Relaxed structures from a DFT study of these cases:
- an O vacancy with added S near the interface of orthorhombic Hf0.5Zr0.5O2(100) on amorphous SiO2
- an O vacancy near the interface of orthorhombic Hf0.5Zr0.5O2(100) on amorphous SiO2

They can include metastable forms and reference structures, such as a clean host or a free molecule. Learned potentials proposed many of the starting structures, and made any amorphous part.

A periodic cell (Hf25O173SSi37Zr25), relaxed in r2SCAN:
261
Lattice="11.3069 0 0 0.0483 11.343 0 0 0 25.8547" pbc="T T T"
O 9.681 8.006 0.001
O 11.181 10.286 0.029
O 6.725 1.082 0.156
O 2.872 6.017 0.171
O 4.942 7.657 0.227
O 7.26 8.853 0.249
O 9.3 1.903 0.293
O 0.337 6.793 0.318
O 4.867 4.128 0.402
O 2.439 10.927 0.373
Zr 9.105 4.141 0.947
Hf 1.086 4.983 0.936
Zr 2.415 1.858 0.954
Hf 3.55 9.303 1.047
Zr 11.287 8.623 1.189
Zr 4.641 5.849 1.304
Zr 6.826 10.706 1.27
Hf 10.461 0.627 1.438
Hf 5.906 2.793 1.36
Hf 8.226 7.415 1.398
O 8.792 10.755 1.735
O 4.244 1.611 1.778
O 10.911 3.703 1.823
O 6.595 6.207 1.852
O 1.857 8.46 1.874
O 7.683 3.34 2.429
O 2.022 3.435 2.436
O 5.311 10.107 2.406
O 0.932 1.111 2.464
O 8.894 5.628 2.58
O 9.905 7.947 2.558
O 6.478 1.044 2.738
O 3.207 5.608 2.679
O 4.156 7.937 2.654
O 11.034 10.254 2.683
O 0.696 6.144 2.937
O 5.281 4.048 3.004
O 7.474 8.692 2.961
O 3.004 10.746 3.041
O 9.781 1.634 3.112
Zr 4.592 0.533 3.621
Zr 0.256 2.878 3.619
Zr 2.417 7.352 3.621
Zr 7.054 5.138 3.653
Zr 9.261 9.72 3.721
Hf 7.941 1.835 4.019
Hf 3.421 4.103 4.03
Hf 10.302 6.322 4.016
Hf 5.64 8.614 3.963
Hf 1.25 10.906 3.987
O 3.482 2.008 4.46
O 10.319 4.259 4.511
O 5.811 6.554 4.465
O 1.23 8.813 4.497
O 8.068 11.12 4.515
O 0.501 1.31 5.042
O 5.05 10.364 5.045
O 7.285 3.579 5.064
O 2.741 5.842 5.138
O 9.559 8.114 5.054
O 1.671 3.583 5.238
O 8.459 5.851 5.217
O 6.161 1.324 5.326
O 3.931 8.112 5.262
O 10.701 10.409 5.263
O 4.669 4.276 5.724
O 0.17 6.539 5.728
O 6.944 8.835 5.675
O 2.456 11.101 5.733
O 9.155 2.035 5.76
Zr 2.305 1.831 6.296
Zr 9.097 4.106 6.302
Zr 4.558 6.379 6.294
Zr 0.065 8.655 6.274
Zr 6.828 10.921 6.286
Hf 10.37 0.661 6.607
Hf 8.103 7.445 6.59
Hf 3.642 9.704 6.628
Hf 5.851 2.906 6.669
Hf 1.361 5.162 6.675
O 6.411 6.25 7.113
O 1.922 8.571 7.132
O 8.67 10.859 7.14
O 4.13 1.753 7.199
O 10.946 3.993 7.163
O 0.828 1.157 7.622
O 9.874 7.976 7.637
O 7.617 3.454 7.725
O 3.139 5.695 7.721
O 5.397 10.27 7.7
O 8.752 5.709 7.838
O 11.03 10.245 7.81
O 4.272 8.012 7.871
O 6.522 1.189 7.965
O 1.997 3.423 7.954
O 7.492 8.581 8.324
O 9.77 1.75 8.428
O 5.226 3.968 8.435
O 0.744 6.284 8.367
O 3.055 10.837 8.394
Zr 9.171 9.78 8.842
Zr 6.904 5.261 8.941
Zr 2.501 7.473 8.907
Zr 4.749 0.676 8.982
Zr 0.182 2.915 8.962
Hf 1.208 10.867 9.144
Hf 10.182 6.421 9.167
Hf 7.931 1.968 9.334
Hf 5.677 8.741 9.329
Hf 3.42 4.085 9.39
O 1.154 8.805 9.629
O 5.665 6.649 9.712
O 10.252 4.342 9.776
O 8.189 11.285 9.914
O 3.517 1.996 10.02
O 0.629 1.254 10.154
O 9.55 8.19 10.215
O 2.732 5.862 10.287
O 10.648 10.456 10.316
O 7.309 3.731 10.419
O 8.38 6.003 10.403
O 5.099 10.519 10.35
O 3.924 8.3 10.537
O 6.178 1.508 10.607
O 1.599 3.599 10.661
O 11.156 6.487 11.033
O 7 8.975 10.971
O 9.157 2.215 11.145
O 4.669 4.338 11.07
O 2.216 10.865 11.119
Zr 11.264 8.719 11.343
Zr 2.185 1.581 11.542
Zr 9.063 4.311 11.496
Zr 4.386 6.481 11.535
Hf 10.052 0.474 11.689
Zr 6.811 11.014 11.658
Hf 1.232 5.343 11.916
Hf 8.202 7.561 11.861
Hf 5.926 3.081 12.087
O 6.363 6.384 12.181
Hf 3.531 9.754 12.311
S 1.905 7.875 12.413
O 10.884 3.991 12.521
O 8.534 11.117 12.579
O 0.274 1.486 12.668
O 3.554 0.739 12.904
O 9.877 8.19 12.892
O 11.021 10.297 12.902
O 3.145 5.571 12.982
O 8.786 5.816 13.004
O 6.165 1.279 13.103
O 7.472 3.81 13.237
O 5.35 10.36 13.178
O 1.933 3.176 13.303
O 4.65 7.768 13.264
Si 0.297 2.895 13.454
O 4.538 3.247 13.579
Si 6.126 7.223 13.622
O 7.33 8.251 13.585
Si 4.919 0.501 13.804
O 0.874 5.657 13.913
Si 10.39 9.27 14.019
Si 7.838 5.143 14.164
O 2.776 9.827 14.181
Si 3.192 3.446 14.416
Si 2.359 6.014 14.429
O 6.505 5.989 14.649
O 0.349 8.723 14.847
O 11.047 2.698 14.909
O 9.261 9.617 15.129
Si 1.941 8.875 15.183
O 2.96 4.778 15.303
O 2.565 7.364 15.291
O 4.865 0.668 15.422
O 2.891 2.248 15.481
O 8.74 4.969 15.489
O 0.401 0.281 15.975
Si 11.093 1.749 16.219
Si 4.147 1.794 16.385
O 9.549 7.35 16.436
O 5.071 3.137 16.543
O 9.541 1.539 16.628
Si 9.263 8.944 16.623
Si 9.446 5.764 16.726
O 1.854 9.534 16.687
O 10.839 5.005 17.063
Si 0.612 10.471 17.134
O 0.571 2.612 17.34
O 7.52 3.067 17.305
O 7.839 9.152 17.428
O 10.511 9.665 17.391
Si 6.061 3.575 17.747
O 3.729 1.354 17.892
Si 8.713 2.159 17.866
Si 11.106 3.8 18.13
O 6.118 5.152 18.14
O 8.658 5.57 18.108
O 0.932 11.298 18.494
O 8.067 0.947 18.703
O 9.748 3.091 18.707
Si 7.117 8.915 18.894
Si 7.358 5.805 19
O 5.593 2.746 19.054
O 5.503 9.071 19.189
O 7.334 7.377 19.292
Si 4.293 1.835 19.355
O 0.681 4.321 19.352
O 1.303 6.899 19.694
O 7.843 9.944 19.911
Si 8.477 0.059 19.985
Si 0.352 10.945 19.962
O 10.108 11.277 20.049
O 0.563 9.366 20.094
O 4.76 0.532 20.162
O 3.32 2.65 20.385
O 7.489 5.057 20.42
Si 1.179 5.434 20.377
O 3.11 8.737 20.404
Si 1.577 8.235 20.577
Si 4.719 8.793 20.608
O 2.645 5.089 20.929
O 1.024 0.436 21.127
O 5.096 4.361 21.197
O 8.018 0.852 21.292
O 5.209 7.434 21.348
Si 3.588 3.898 21.425
Si 4.717 0.152 21.74
Si 6.6 4.608 21.69
O 0.194 5.529 21.666
O 5.091 9.924 21.714
O 1.118 7.934 22.108
O 7.236 3.242 22.249
O 3.285 0.412 22.382
Si 7.264 1.649 22.44
Si 1.712 0.653 22.557
O 5.775 1.04 22.579
O 6.514 5.756 22.834
Si 0.472 6.624 22.834
Si 5.477 7.006 22.892
O 3.4 3.663 23.025
O 1.412 2.136 23.139
O 4.099 6.665 23.654
O 10.416 6.793 23.681
O 6.18 8.206 23.75
O 1.232 10.932 23.672
O 8.116 1.408 23.798
O 1.622 6.192 23.871
Si 2.519 2.856 24.126
Si 2.835 6.94 24.665
O 3.31 1.739 24.968
O 2.666 8.474 25.15
Si 5.88 8.68 25.248
Si 7.926 1.919 25.292
Si 10.19 6.462 25.268
Si 1.135 11.116 25.26
O 1.872 3.598 25.474
O 10.68 4.81 25.516
O 7.43 3.423 25.641
O 5.205 10.108 25.623
O 0.588 1.242 25.784
O 8.638 5.918 25.811

A periodic cell (Hf25O173SSi37Zr25, charge +1, net moment 1 μB), relaxed in r2SCAN:
261
Lattice="11.3069 0 0 0.0483 11.343 0 0 0 25.8547" pbc="T T T"
O 9.675 8.006 0.006
O 11.175 10.288 0.035
O 6.718 1.082 0.162
O 2.865 6.016 0.18
O 4.938 7.655 0.232
O 9.294 1.902 0.304
O 0.325 6.787 0.327
O 7.254 8.85 0.258
O 4.859 4.121 0.412
O 2.435 10.923 0.38
Zr 9.101 4.138 0.945
Hf 1.078 4.974 0.92
Zr 2.415 1.855 0.951
Hf 3.545 9.293 1.035
Zr 11.282 8.622 1.188
Zr 4.637 5.846 1.302
Zr 6.819 10.705 1.269
Hf 10.459 0.624 1.437
Hf 5.906 2.789 1.363
Hf 8.223 7.414 1.401
O 8.787 10.751 1.745
O 4.242 1.61 1.788
O 10.906 3.705 1.828
O 6.588 6.207 1.861
O 1.851 8.462 1.884
O 7.681 3.342 2.437
O 2.022 3.437 2.441
O 5.313 10.113 2.418
O 0.928 1.112 2.47
O 8.891 5.628 2.588
O 9.902 7.948 2.563
O 6.48 1.045 2.744
O 3.216 5.614 2.692
O 4.154 7.944 2.662
O 11.033 10.252 2.69
O 5.28 4.042 3.017
O 0.698 6.146 2.951
O 7.471 8.685 2.977
O 9.78 1.633 3.12
O 3.002 10.752 3.058
Zr 4.59 0.535 3.62
Zr 0.255 2.878 3.614
Zr 2.411 7.353 3.617
Zr 7.05 5.137 3.651
Zr 9.254 9.722 3.717
Hf 7.94 1.837 4.016
Hf 3.418 4.103 4.029
Hf 10.301 6.323 4.013
Hf 5.635 8.616 3.966
Hf 1.247 10.908 3.988
O 3.479 2.008 4.475
O 10.318 4.259 4.52
O 5.809 6.556 4.48
O 1.231 8.816 4.513
O 8.064 11.121 4.527
O 0.5 1.311 5.05
O 7.285 3.58 5.072
O 2.74 5.844 5.15
O 9.557 8.116 5.061
O 5.048 10.367 5.061
O 1.667 3.584 5.246
O 8.455 5.853 5.226
O 6.155 1.328 5.332
O 3.929 8.114 5.278
O 10.694 10.411 5.271
O 4.666 4.28 5.734
O 0.165 6.54 5.737
O 6.94 8.838 5.693
O 2.451 11.102 5.748
O 9.153 2.038 5.769
Zr 2.305 1.831 6.292
Zr 9.098 4.108 6.296
Zr 4.563 6.377 6.289
Zr 0.06 8.656 6.269
Zr 6.823 10.924 6.282
Hf 10.369 0.663 6.6
Hf 8.106 7.444 6.586
Hf 3.643 9.707 6.633
Hf 5.853 2.912 6.666
Hf 1.361 5.163 6.668
O 6.414 6.253 7.127
O 8.666 10.867 7.149
O 4.129 1.761 7.217
O 10.944 3.999 7.175
O 1.914 8.587 7.158
O 0.822 1.163 7.628
O 9.869 7.981 7.649
O 7.616 3.459 7.732
O 3.14 5.696 7.737
O 5.399 10.274 7.731
O 11.029 10.241 7.82
O 8.766 5.71 7.853
O 4.27 8.015 7.89
O 6.514 1.196 7.968
O 1.995 3.43 7.967
O 7.489 8.579 8.342
O 9.765 1.76 8.437
O 5.23 3.984 8.442
O 0.746 6.302 8.365
O 3.055 10.853 8.398
Zr 9.161 9.787 8.831
Zr 6.918 5.261 8.935
Zr 2.49 7.472 8.894
Zr 4.741 0.689 8.975
Zr 0.173 2.926 8.955
Hf 1.202 10.895 9.13
Hf 10.191 6.438 9.177
Hf 7.923 1.964 9.326
Hf 5.685 8.738 9.329
Hf 3.424 4.113 9.381
O 5.687 6.662 9.731
O 1.192 8.825 9.699
O 10.306 4.38 9.823
O 8.153 11.271 9.909
O 3.527 2.02 10.017
O 0.619 1.276 10.164
O 9.543 8.198 10.228
O 2.724 5.896 10.321
O 10.634 10.483 10.317
O 7.312 3.729 10.419
O 8.408 5.999 10.416
O 5.036 10.519 10.41
O 6.175 1.505 10.615
O 3.924 8.288 10.567
O 1.615 3.601 10.67
O 11.275 6.578 11.032
O 6.978 8.976 10.998
O 9.156 2.21 11.139
O 4.677 4.348 11.075
O 2.232 10.927 11.07
Zr 11.223 8.77 11.341
Zr 2.191 1.625 11.532
Zr 9.053 4.299 11.506
Zr 4.437 6.458 11.551
Hf 10.067 0.499 11.705
Zr 6.832 11.022 11.668
Hf 1.221 5.301 11.902
Hf 8.187 7.55 11.873
Hf 5.936 3.077 12.09
Hf 3.617 9.84 12.104
O 6.402 6.329 12.2
O 10.89 3.975 12.524
S 1.952 8.079 12.505
O 8.544 11.132 12.589
O 0.289 1.477 12.689
O 3.559 0.731 12.89
O 3.074 5.617 12.932
O 9.866 8.189 12.887
O 11.008 10.292 12.918
O 8.816 5.795 13.01
O 6.163 1.276 13.114
O 7.508 3.777 13.235
O 5.343 10.348 13.179
O 1.926 3.187 13.311
O 4.67 7.656 13.314
Si 0.293 2.885 13.475
O 4.526 3.259 13.561
O 7.333 8.206 13.61
Si 6.152 7.151 13.662
Si 4.918 0.49 13.806
O 0.847 5.707 13.884
Si 10.359 9.262 14.03
O 2.677 9.722 14.039
Si 7.89 5.1 14.18
Si 3.193 3.423 14.423
Si 2.335 6.001 14.418
O 6.55 5.921 14.676
O 0.311 8.672 14.844
O 11.039 2.704 14.925
O 9.242 9.611 15.141
Si 1.897 8.836 15.172
O 2.958 4.774 15.273
O 2.542 7.343 15.289
O 4.841 0.646 15.42
O 2.886 2.232 15.481
O 8.804 4.932 15.491
O 0.39 0.284 15.972
Si 11.075 1.747 16.235
Si 4.14 1.778 16.396
O 9.549 7.337 16.437
O 5.059 3.125 16.538
O 9.526 1.53 16.636
Si 9.264 8.931 16.638
O 1.871 9.562 16.631
Si 9.463 5.752 16.742
O 10.86 5.01 17.101
Si 0.619 10.475 17.127
O 7.506 3.06 17.297
O 0.561 2.601 17.355
O 7.85 9.146 17.446
O 10.536 9.644 17.377
Si 6.049 3.57 17.747
O 3.717 1.34 17.896
Si 8.695 2.154 17.873
O 6.108 5.146 18.141
O 8.645 5.556 18.102
Si 11.102 3.788 18.157
O 0.963 11.274 18.492
O 8.045 0.947 18.712
O 9.732 3.088 18.711
Si 7.12 8.907 18.912
O 5.58 2.735 19.047
Si 7.35 5.795 19.003
O 5.504 9.059 19.196
O 7.338 7.366 19.299
Si 4.285 1.824 19.362
O 0.679 4.288 19.383
O 1.289 6.879 19.698
O 7.844 9.94 19.925
Si 8.481 0.055 19.985
Si 0.357 10.929 19.956
O 10.114 11.276 20
O 0.555 9.348 20.093
O 4.754 0.519 20.162
O 3.312 2.639 20.389
O 7.485 5.043 20.42
Si 1.175 5.417 20.393
O 3.103 8.717 20.393
Si 1.57 8.217 20.577
Si 4.711 8.778 20.609
O 2.645 5.083 20.94
O 1.02 0.417 21.128
O 5.097 4.343 21.196
O 8.052 0.846 21.304
Si 3.587 3.888 21.427
O 5.202 7.419 21.351
Si 4.716 0.139 21.74
Si 6.598 4.594 21.692
O 0.19 5.515 21.681
O 5.076 9.909 21.717
O 1.12 7.922 22.112
O 7.237 3.23 22.253
O 3.287 0.41 22.387
Si 7.273 1.636 22.44
Si 1.711 0.643 22.556
O 5.787 1.019 22.571
O 6.507 5.742 22.838
Si 0.466 6.617 22.84
Si 5.473 6.994 22.895
O 3.402 3.654 23.029
O 1.41 2.126 23.14
O 4.094 6.658 23.662
O 10.409 6.795 23.685
O 1.233 10.924 23.676
O 8.116 1.399 23.807
O 6.178 8.194 23.754
O 1.61 6.185 23.885
Si 2.516 2.847 24.122
Si 2.829 6.932 24.667
O 3.308 1.734 24.974
O 2.657 8.467 25.157
Si 5.878 8.675 25.248
Si 7.922 1.916 25.294
Si 10.181 6.462 25.269
Si 1.132 11.113 25.261
O 1.868 3.591 25.471
O 10.671 4.806 25.513
O 7.425 3.42 25.648
O 5.202 10.103 25.627
O 0.586 1.239 25.789
O 8.632 5.917 25.819

A periodic cell (Hf25O173SSi37Zr25, charge +2), relaxed in r2SCAN:
261
Lattice="11.3069 0 0 0.0483 11.343 0 0 0 25.8547" pbc="T T T"
O 11.169 10.297 0.041
O 6.721 1.086 0.146
O 2.856 6.025 0.154
O 4.931 7.674 0.229
O 9.297 1.886 0.271
O 0.322 6.785 0.31
O 7.254 8.853 0.263
O 4.866 4.122 0.394
O 2.433 10.933 0.371
Zr 2.428 1.856 0.933
Zr 9.108 4.128 0.917
Hf 1.081 4.974 0.894
Hf 3.55 9.311 1.033
Zr 11.292 8.62 1.17
Hf 5.918 2.789 1.338
Zr 4.64 5.854 1.263
Zr 6.831 10.715 1.251
Hf 10.465 0.626 1.424
Hf 8.231 7.415 1.391
O 8.797 10.749 1.743
O 4.257 1.61 1.776
O 10.914 3.704 1.813
O 6.588 6.213 1.849
O 1.858 8.464 1.882
O 7.694 3.344 2.415
O 2.036 3.442 2.428
O 5.337 10.116 2.411
O 0.94 1.113 2.461
O 8.899 5.629 2.58
O 9.918 7.947 2.552
O 6.499 1.048 2.73
O 3.239 5.619 2.669
O 4.164 7.958 2.666
O 11.048 10.251 2.687
O 0.716 6.147 2.938
O 5.299 4.035 3.006
O 7.493 8.675 2.985
O 3.02 10.753 3.035
O 9.794 1.64 3.107
Zr 4.609 0.537 3.6
Zr 0.274 2.881 3.589
Zr 7.06 5.141 3.623
Zr 2.424 7.352 3.598
Zr 9.271 9.72 3.702
Hf 7.958 1.843 3.992
Hf 3.438 4.106 3.999
Hf 10.317 6.324 3.991
Hf 5.653 8.618 3.954
Hf 1.267 10.912 3.97
O 3.495 2.013 4.458
O 10.341 4.264 4.51
O 5.831 6.559 4.477
O 1.268 8.823 4.518
O 8.094 11.129 4.521
O 0.521 1.315 5.038
O 5.074 10.369 5.045
O 7.312 3.587 5.056
O 2.767 5.845 5.13
O 9.587 8.117 5.053
O 1.685 3.592 5.23
O 8.476 5.857 5.22
O 6.177 1.335 5.314
O 3.957 8.114 5.291
O 10.719 10.411 5.27
O 4.695 4.288 5.715
O 0.194 6.55 5.723
O 6.972 8.842 5.694
O 2.483 11.11 5.73
O 9.176 2.044 5.756
Zr 2.324 1.838 6.259
Zr 9.131 4.115 6.272
Zr 4.596 6.372 6.268
Zr 0.091 8.659 6.252
Zr 6.858 10.926 6.255
Hf 10.385 0.667 6.58
Hf 5.898 2.93 6.626
Hf 1.391 5.173 6.641
Hf 8.145 7.448 6.564
Hf 3.668 9.713 6.618
O 6.447 6.273 7.129
O 4.164 1.787 7.186
O 10.971 4.018 7.169
O 1.928 8.621 7.187
O 8.691 10.867 7.157
O 0.841 1.171 7.609
O 9.9 7.994 7.649
O 7.653 3.473 7.717
O 3.165 5.702 7.712
O 5.431 10.275 7.701
O 11.052 10.243 7.833
O 6.553 1.208 7.939
O 2.027 3.437 7.941
O 8.816 5.723 7.853
O 4.286 8.024 7.915
O 9.791 1.785 8.418
O 5.277 4.005 8.42
O 0.775 6.331 8.355
O 7.532 8.575 8.353
O 3.088 10.891 8.369
Zr 9.21 9.786 8.835
Zr 4.769 0.726 8.894
Zr 0.203 2.947 8.923
Zr 6.968 5.266 8.911
Zr 2.502 7.47 8.896
Hf 1.228 10.924 9.1
Hf 10.226 6.474 9.178
Hf 7.956 1.962 9.302
Hf 3.469 4.135 9.333
Hf 5.742 8.704 9.286
O 5.749 6.667 9.744
O 1.3 8.866 9.8
O 10.42 4.445 9.866
O 8.188 11.265 9.911
O 3.585 2.043 9.978
O 0.625 1.301 10.147
O 9.598 8.211 10.246
O 2.778 5.893 10.289
O 5.09 10.52 10.33
O 7.35 3.727 10.399
O 8.463 5.999 10.411
O 10.687 10.483 10.355
O 6.216 1.501 10.608
O 1.659 3.596 10.613
O 3.954 8.263 10.628
O 0.133 6.703 11.047
O 6.989 8.982 11.021
O 2.296 11.027 10.976
O 9.204 2.201 11.102
O 4.705 4.341 11.073
Zr 11.282 8.795 11.402
Zr 2.227 1.692 11.474
Zr 9.082 4.285 11.492
Zr 4.497 6.418 11.576
Hf 10.124 0.519 11.719
Zr 6.906 11.035 11.654
Hf 1.203 5.259 11.837
Hf 3.761 9.984 11.819
Hf 8.177 7.528 11.872
Hf 5.988 3.07 12.076
O 6.457 6.242 12.214
O 10.919 3.93 12.485
O 8.577 11.178 12.605
O 0.366 1.457 12.688
O 2.931 5.799 12.824
O 3.554 0.723 12.862
O 9.833 8.2 12.867
S 2.098 8.527 12.879
O 8.883 5.755 13.002
O 10.985 10.286 13.002
O 6.158 1.256 13.105
O 5.307 10.325 13.135
O 7.609 3.707 13.216
O 1.97 3.229 13.254
Si 0.348 2.877 13.452
O 4.562 3.293 13.526
O 4.693 7.398 13.476
O 7.33 8.116 13.63
Si 6.208 6.998 13.726
Si 4.905 0.474 13.788
O 0.783 5.735 13.817
Si 10.236 9.254 14.054
Si 8.012 5.012 14.188
O 2.29 9.584 14.182
Si 3.229 3.444 14.386
Si 2.255 6.045 14.375
O 6.664 5.782 14.713
O 11.103 2.726 14.898
O 0.076 8.549 14.954
O 9.085 9.62 15.118
O 2.987 4.83 15.157
O 4.791 0.62 15.398
O 2.892 2.269 15.445
O 2.347 7.277 15.432
Si 1.601 8.704 15.438
O 8.935 4.871 15.492
O 0.349 0.29 15.987
Si 11.096 1.792 16.221
Si 4.118 1.77 16.386
O 5.071 3.086 16.533
O 9.413 7.349 16.466
O 9.537 1.621 16.576
Si 9.08 8.941 16.619
Si 9.455 5.757 16.771
O 1.61 9.509 16.826
O 10.883 5.101 17.177
Si 0.385 10.535 17.207
O 0.592 2.666 17.312
O 7.503 3.018 17.352
O 7.65 9.147 17.381
O 10.293 9.72 17.39
Si 6.039 3.52 17.77
O 3.66 1.336 17.878
Si 8.743 2.154 17.877
O 8.594 5.503 18.09
Si 11.136 3.821 18.165
O 6.065 5.093 18.165
O 0.583 0.083 18.527
O 8.22 0.866 18.676
O 9.775 3.095 18.709
Si 7.003 8.888 18.877
O 5.559 2.662 19.048
Si 7.31 5.772 19
O 7.273 7.351 19.237
O 5.402 9.034 19.191
Si 4.23 1.8 19.36
O 0.728 4.267 19.398
O 1.289 6.874 19.689
O 7.743 9.915 19.877
O 0.618 9.372 19.953
Si 0.258 10.927 20.029
Si 8.477 11.34 20.017
O 4.659 0.484 20.161
O 10.017 11.095 20.332
O 3.284 2.651 20.382
O 7.477 5.061 20.434
Si 1.189 5.418 20.399
O 3.08 8.703 20.477
Si 1.541 8.223 20.557
Si 4.684 8.773 20.643
O 2.659 5.11 20.958
O 1.006 0.42 21.132
O 7.868 0.868 21.226
O 5.1 4.332 21.178
Si 3.587 3.894 21.42
O 5.215 7.419 21.36
Si 4.675 0.134 21.749
Si 6.589 4.602 21.702
O 0.187 5.516 21.672
O 5.086 9.913 21.731
O 0.988 7.977 22.067
O 7.224 3.245 22.28
O 3.25 0.368 22.412
Si 7.201 1.649 22.431
Si 1.684 0.639 22.564
O 5.702 1.066 22.58
Si 0.422 6.645 22.815
O 6.489 5.737 22.858
Si 5.474 7 22.903
O 3.406 3.656 23.021
O 1.404 2.127 23.142
O 4.088 6.686 23.666
O 10.371 6.786 23.671
O 1.189 10.922 23.676
O 8.082 1.371 23.771
O 1.594 6.253 23.846
O 6.191 8.197 23.758
Si 2.521 2.847 24.109
Si 2.813 6.962 24.652
O 3.315 1.737 24.964
O 2.646 8.491 25.163
Si 5.881 8.686 25.245
Si 7.925 1.907 25.259
Si 10.174 6.46 25.255
Si 1.124 11.118 25.258
O 1.874 3.595 25.458
O 10.673 4.804 25.494
O 7.437 3.414 25.621
O 5.207 10.116 25.622
O 0.589 1.247 25.787
O 8.631 5.914 25.816
O 9.674 8.007 25.852
